Simulation summary

crystal	symmetry	case	method	remark	electron work function [eV]
Sc4COCl4	-	neutral antisite C on the Cl sublattice (site 1 of 2) in a sheet, 20-atom cell	DFT (r2SCAN)	doubtful	4.71
TaGe2	-	thin (0001)-oriented layer, about 9 Å thick, with W for the outermost Ta	DFT (PBEsol)	-	4.63
NiTe	-	(10-10) film, about 14 Å thick, with Se for the outermost Te	DFT (PBEsol)	-	5.07
PtNiSi2	Pmn21	(100) surface, 10.5 Å film	revPBE	-	4.65